DFT results

Task: estimate the r²SCAN result for an extra Pt atom in amorphous Ir45Ta55 (relaxed from the largest voids, mean over sites) (remark: not checked against measurements; a learned potential made the glass).
Answer: dissolution energy relative to bulk Pt -0.74 eV and insertion energy at the transition state of the easiest hop, with respect to bulk Pt 0.66 eV

Task: estimate the PBEsol on r²SCAN geometries result for a Ni_Ta center in hexagonal AlTa₂C in P6₃/mmc, #194 (remark: not checked against measurements).
Answer: dissolution energy of Ni with elemental bulk Ni and Ta as reference states 2.24 eV

Task: estimate the RPBE on r²SCAN geometries result for a Hf_Ru center in cubic RuSi (ruthenium monosilicide) in Pm3̄m, #221 (chemical-potential range limited by precipitation of the pure elements or by vacancies forming spontaneously, without other compounds as competing phases) (remark: not checked against measurements; may not be converged with the cell's size).
Answer: heat of solution of bulk hafnium at the Ru-rich limit 1.51 eV and heat of solution of bulk hafnium at the Si-rich limit 1.04 eV

Q: What does r²SCAN+rVV10 on r²SCAN geometries give for amorphous Ta₃N₅ with one added La atom (q = +3, EF = Eg/2 above the VBM, average of the lowest-energy sites of all cells) (remark: not checked against measurements; a learned potential made the glass)?
A: The dissolution energy relative to bulk La is -6.58 eV and the E_sol vs. isolated La atom is -10.80 eV.

Q: What does HSE06 on r²SCAN geometries give for an interstitial W atom in hydrogenated amorphous carbon (a-C:H) containing 36 at.% H (q = +2, EF = Eg/2 above the VBM, average of the lowest-energy sites of all cells) (remark: not checked against measurements; the glass is a bond-switching model; an electronic state is unsure; the glass settled further in some cells)?
A: The E_sol vs. isolated W atom is -0.96 eV.

Q: What does r²SCAN+rVV10 on rescaled r²SCAN geometries give for a Clᵢ center in cubic W (tungsten) in Pm3̄n, #223 (lowest-energy site, Cl coordinated by 5 W, Cl from HCl with H₂ released) (remark: not checked against measurements)?
A: The solution energy without ZPE correction is 7.15 eV and the impurity solution energy after r2SCAN zero-point correction is 7.19 eV.

Q: What does optB86b-vdW on r²SCAN geometries give for Ir on Si's site in MoSi2 in I4/mmm (remark: not checked against measurements; may not be converged with the cell's size)?
A: The dissolution energy of Ir with elemental bulk Ir and Si as reference states is 2.92 eV.

Q: What does r²SCAN on r²SCAN+rVV10 geometries give for one H2O molecule in amorphous GeO2 (at one cell's lowest site, centred 1.74 Å from the nearest atom of the undisturbed glass, closest contact H to O 1.75 Å) (remark: not checked against measurements; a learned potential made the glass)?
A: The solution energy (relative to the free gas, negative if bound) is -0.55 eV.

Q: What does r²SCAN give for Ca on Nb's site in NbC in Fm-3m (remark: not checked against measurements)?
A: The dissolution energy of Ca with elemental bulk Ca and Nb as reference states is 2.01 eV.

Task: estimate the PBEsol on r²SCAN geometries result for a Ga_Rh center in orthorhombic RhSi (rhodium silicide) in Pnma, #62 (remark: not checked against measurements).
Answer: dissolution energy of Ga with elemental bulk Ga and Rh as reference states 2.38 eV

Task: estimate the HSE06 on r²SCAN geometries result for an extra Mo atom in amorphous Y2Si2O7 (charge +1, Fermi level at mid-gap, mean over cells' lowest sites) (remark: not checked against measurements; a learned potential made the glass).
Answer: E_sol vs. isolated Mo atom -2.69 eV

Task: estimate the RPBE on r²SCAN geometries result for a Sb_W center in cubic WN (tungsten mononitride) in Pm3̄m, #221 (remark: not checked against measurements).
Answer: dissolution energy of Sb with elemental bulk Sb and W as reference states 4.90 eV

Task: estimate the r²SCAN result for an Y_Al center in hexagonal V₂AlC (vanadium aluminum carbide) in P6₃/mmc, #194 (remark: not checked against measurements).
Answer: dissolution energy of Y with elemental bulk Y and Al as reference states 2.33 eV

Task: estimate the r²SCAN+rVV10 on rescaled r²SCAN geometries result for a Sᵢ center in cubic PtAl₂ (platinum dialuminide) in Fm3̄m, #225 (energetically preferred kick-out site, S on the Pt site with the Pt atom pushed off-lattice, S coordinated by 8 Al, H₂S as S source, H₂ as by-product) (remark: not checked against measurements; the lowest interstitial has a host atom off its site, which may take a high barrier to reach; in the undisturbed crystal it would dissolve less, bind to vacancies much more strongly and perhaps move faster).
Answer: solution energy without ZPE correction -0.19 eV and impurity solution energy after r2SCAN zero-point correction -0.29 eV

Q: What does PBEsol on r²SCAN geometries give for a K_Si center in orthorhombic TiSi₂ (titanium disilicide) in Cmcm, #63 (lowest-energy inequivalent site) (remark: not checked against measurements)?
A: The dissolution energy of K with elemental bulk K and Si as reference states is 5.50 eV.

Task: estimate the r²SCAN result for a Ga_Al center in cubic AlOs in Pm3̄m, #221 (remark: not checked against measurements).
Answer: dissolution energy of Ga with elemental bulk Ga and Al as reference states 0.99 eV

Task: estimate the r²SCAN result for a Ti_V center in trigonal V₂N (divanadium nitride) in P3̄1m, #162 (chemical-potential range limited by precipitation of the pure elements or by vacancies forming spontaneously, without other compounds as competing phases) (remark: not checked against measurements).
Answer: heat of solution of bulk titanium at the V-rich limit -0.58 eV and heat of solution of bulk titanium at the N-rich limit -2.22 eV

Task: estimate the RPBE on r²SCAN geometries result for a Sn_Ir center in orthorhombic IrSi (iridium monosilicide) in Pnma, #62 (remark: not checked against measurements).
Answer: dissolution energy of Sn with elemental bulk Sn and Ir as reference states 2.12 eV

Q: What does RPBE on r²SCAN geometries give for a Zr_Ti center in hexagonal Ti₅Si₃ (pentatitanium trisilicide) in P6₃/mcm, #193 (lowest-energy inequivalent site) (remark: not checked against measurements)?
A: The dissolution energy of Zr with elemental bulk Zr and Ti as reference states is -0.13 eV.

Q: What does optB86b-vdW on r²SCAN geometries give for a Rhᵢ center in tetragonal IrO₂ (iridium dioxide) in P4₂/mnm, #136 (remark: not checked against measurements)?
A: The dissolution energy of Rh, referenced to bulk Rh is 4.99 eV.

Task: estimate the r²SCAN+rVV10 result for one Xe atom in amorphous GeSe2 (at one cell's lowest site, centred 3.56 Å from the nearest atom of the undisturbed glass, closest contact Xe to Se 3.78 Å) (remark: not checked against measurements; a learned potential made the glass).
Answer: solution energy (relative to the free gas, negative if bound) -0.27 eV and ZPE correction to E_sol 0.01 eV

Task: estimate the optB86b-vdW on r²SCAN geometries result for a Sn_N center in trigonal Nb₂N (diniobium nitride) in P3̄1m, #162 (lowest-energy inequivalent site, rich limits bounded by the elemental phases or spontaneous vacancy formation, competing compounds not considered) (remark: not checked against measurements).
Answer: heat of solution of bulk tin at the Nb-rich limit 6.00 eV and heat of solution of bulk tin at the N-rich limit 9.15 eV

Q: What does r²SCAN give for interstitial Re in TiC in Fm-3m (remark: not checked against measurements; it pushes an atom of Ti off its site)?
A: The dissolution energy of Re, referenced to bulk Re is 8.92 eV.

Task: estimate the HSE06 on r²SCAN geometries result for amorphous HfO₂ with one added In atom (charge state 0, averaged over the lowest-energy site in each cell) (remark: not checked against measurements; a learned potential made the glass; charge or spin leaves the guest in some cells).
Answer: E_sol vs. isolated In atom 0.63 eV

Task: estimate the DD-PBE0 on r²SCAN geometries result for amorphous Al₃O₃N with one added Ti atom (q = +3, EF = Eg/2 above the VBM, average of the lowest-energy sites of all cells) (remark: not checked against measurements; a learned potential made the glass; the glass settled further in some cells).
Answer: E_sol vs. isolated Ti atom -5.34 eV

Task: estimate the r²SCAN result for a Be_W center in tetragonal WSi₂ (tungsten disilicide) in I4/mmm, #139 (chemical-potential range limited by precipitation of the pure elements or by vacancies forming spontaneously, without other compounds as competing phases) (remark: not checked against measurements; may not be converged with the cell's size).
Answer: heat of solution of bulk beryllium at the W-rich limit 3.80 eV and heat of solution of bulk beryllium at the Si-rich limit 2.87 eV

Task: estimate the r²SCAN result for a Fᵢ center in hexagonal ZrB₂ (zirconium diboride) in P6/mmm, #191 (energetically preferred site, F with 3 Zr and 8 B neighbors, referenced to F₂ gas) (remark: not checked against measurements).
Answer: solution energy without ZPE correction 2.64 eV and zero-point-corrected energy of solution ΔE_sol 2.71 eV

Task: estimate the RPBE on r²SCAN geometries result for amorphous Cu₅₀Ta₅₀ with one added B atom (relaxation started from the biggest holes in the network, averaged over sites) (remark: not checked against measurements; a learned potential made the glass).
Answer: dissolution energy relative to bulk B -0.44 eV and insertion energy at the transition state of the easiest hop, with respect to bulk B 0.37 eV

Q: What does PBEsol on r²SCAN geometries give for Mn on N's site in VN in P-6m2 (rich limits set by the pure elements or spontaneous vacancies, ignoring other compounds) (remark: not checked against measurements)?
A: The heat of solution of bulk manganese at the V-rich limit is 4.48 eV and the heat of solution of bulk manganese at the N-rich limit is 7.23 eV.

Q: What does optB86b-vdW on r²SCAN geometries give for a Fe_Ti center in hexagonal AlTi₂C in P6₃/mmc, #194 (remark: not checked against measurements)?
A: The dissolution energy of Fe with elemental bulk Fe and Ti as reference states is 1.88 eV.

Task: estimate the PBEsol on rescaled r²SCAN geometries result for chlorine trapped by the niobium vacancy in hexagonal NbB₂ (niobium diboride) in P6/mmm, #191 (Cl neighboring 10 B and 2 Nb, vacancy creation included, reference states: Cl₂(g) for added Cl, elemental niobium for removed Nb) (remark: not checked against measurements; the real crystal is probably full of vacancies, unlike this ideal one).
Answer: solution energy without ZPE correction 7.39 eV and impurity solution energy after r2SCAN zero-point correction 7.43 eV

Task: estimate the RPBE on r²SCAN geometries result for Mg on Ti's site in TiTaN2 in I41/amd (an ordered alloy) (remark: not checked against measurements).
Answer: dissolution energy of Mg with elemental bulk Mg and Ti as reference states 0.75 eV